DFT results

CuSe2 (No. 58); r2SCAN+rVV10; DOS within ~0.2 eV of EF 0.486 states/eV per atom
(001)-oriented CrB-type SiSr surface, film thickness 10.1 Å; DFT (PBEsol) (remark: doubtful); DOS within ~0.2 eV of EF 0.350 states/eV per atom